We ran DFT (PBE) on the (110) surface plane of cobalt metal (Co) (Fm-3m) (slab thickness = 8.7 Å) and found that its net magnetization is 1.72 Bohr magnetons per atom.